Calculated properties

Compound & System & Method & Remark & Shortest Br(adsorbate)-Ru(surface) bond length [Å] \\
\hline
atomic Br adsorbed on Ru(0001), with a quarter layer of O in hcp hollows (2×2) & θ = 0.99 nm⁻² & rev-vdW-DF2 & - & 2.61 \\
HBr/RuAl(110) adsorption system with a bare substrate & intact molecule, surface coverage 1.00 nm^-2 & rev-vdW-DF2 & at best metastable, as a reacted form is lower in r2SCAN+rVV10 & 2.65 \\